Computed values

Crystal	System	Functional	Remark	Y 3d5/2 photoelectron peak position on a vacuum-referenced binding-energy scale calibrated with one experimental line [eV]
bixbyite Y2O3(111) fluorinated to 3.1 bridge-bonded F atoms nm⁻²	surface Y atom (bonded to 3 O and 3 F; 1.3 Å below the surface's top heavy atom)	HSE06 ΔSCF on r2SCAN+rVV10 geometries	its lab check passed, but had no case like this; its calibration, in a metal, may not carry over; less sure for a transition metal in a compound	162.19